DFT results

## zinc-blende AlAs, As-on-Al antisite defect (AsAl), in its lowest form at each charge
HSE06 hybrid DFT results
remark: not checked against measurements
change in formation energy at a hydrostatic volume change of -1.5% (charge +2, Fermi level at the valence band top): 18 meV
change in formation energy at a hydrostatic volume change of +1.5% (charge +2, Fermi level at the valence band top): -16 meV
change in formation energy at -2% biaxial strain in the (001) plane (charge +2, Fermi level at the valence band top): 170 meV
change in formation energy at +2% biaxial strain in the (001) plane (charge +2, Fermi level at the valence band top): 225 meV
change in formation energy at -1% strain under uniaxial stress along [110] (charge +2, Fermi level at the valence band top): 129 meV
change in formation energy at +1% strain under uniaxial stress along [110] (charge +2, Fermi level at the valence band top): 56 meV

## Au3 cluster on Rh(111), lowest form found, unreacted with the surface
RPBE results
remark: the same calculation in r2SCAN+rVV10 missed its lab check
binding energy per atom against isolated adatoms (positive if bound): 0.09 eV
energy to detach one atom as an isolated adatom: 0.20 eV
energy per atom relative to the bulk metal: -0.08 eV
binding energy per atom against free atoms (positive if bound): 2.53 eV